Computed values

formula; symmetry; method; N_v at room temperature [per cm³]; splitting between the top valence band and the next same-spin band [eV]; depth of the opposite-spin valence-band top below the VBM [eV]
Sr2ZrVO6; P21/c; r2SCAN+U; 6.2e+20; 0.00; 1.40